Simulation summary

| Compound | Symmetry | Method | Result |
|---|---|---|---|
| cubic InMgLi2 | Fm-3m, #225 | r²SCAN | shortest Li–In bond length 2.89 angstrom; shortest Li–Mg bond length 2.89 angstrom |
| orthorhombic Na2Pb2C3O9 | Amm2, #38 | r²SCAN | atomic volume 14.1 A^3/atom |
| monoclinic Mo2P3 | C2/m, #12 | r²SCAN | average imaginary part of the interband relative permittivity (800–2500 nm) 24 |
| monoclinic TlBrCl4 | C2/c, #15 | r²SCAN+rVV10 shifted to the HSE06 gap | static index of refraction (electronic only) 1.98; optical dielectric constant 3.92; n at 589 nm 2.09; birefringence in the long-wavelength limit 0.468; double refraction for 589 nm light 0.547; direct-transition absorption onset at α = 1 × 10⁴ cm⁻¹ 2.98 eV |
| orthorhombic Sc2LaTe4 | Cmcm, #63 | r²SCAN+rVV10 | DOS at EF with SOC 0.47 per eV per atom |
| tetragonal PtPd15Ni4 | P4/mmm, #123 | r²SCAN | total magnetic moment per atom 0.48 μ_B/atom |
| VTe | P4/nmm | r²SCAN+rVV10 | bulk modulus divided by modulus of rigidity 1.47; longitudinal sound velocity 2.90 km/s; shear wave velocity 1.73 km/s; average acoustic velocity 1.92 km/s; TD 194 K; minimum lattice contribution to the thermal conductivity 0.41 W/m-K |
| monoclinic TlAgS2O8 | C2/m, #12 | r²SCAN | Tl 6s electron count per atom (filled states) 0.7; occupied Tl 6s band centre relative to the VBM -7.61 eV; Tl 6p electron count per atom (filled states) 0.7; occupied Tl 6p band centre relative to the VBM -6.71 eV; Ag 4d electron count per atom (filled states) 9.9; occupied Ag 4d band centre relative to the VBM -0.86 eV |
| monoclinic Pt2AgS4 | P2/m, #10 | r²SCAN shifted to the HSE06 gap | static index of refraction (electronic only) 3.48; optical dielectric constant 12.1; n at 589 nm 4.65; birefringence in the long-wavelength limit 0.227; double refraction for 589 nm light 0.762; direct-transition absorption onset at α = 1 × 10⁴ cm⁻¹ 1.65 eV |
| ZrTi5N4 | C2/m | r²SCAN | DOS(EF) 0.50 per eV per atom |
| tetragonal Sr2GaTaO6 (strontium gallium tantalate) | I4/m, #87 | r²SCAN | E(VB) − E(VB−1) 0.00 eV |
| tetragonal Ga12AuLa2 | P4/nbm, #125 | r²SCAN | La 5d electron count per atom (filled states) 2.1; lanthanum 5d band centre (filled states only, Fermi level at zero) -2.79 eV; La 4f electron count per atom (filled states) 0.2; lanthanum 4f band centre (filled states only, Fermi level at zero) -1.60 eV; Au 5d electron count per atom (filled states) 9.4; gold 5d band centre (filled states only, Fermi level at zero) -6.17 eV |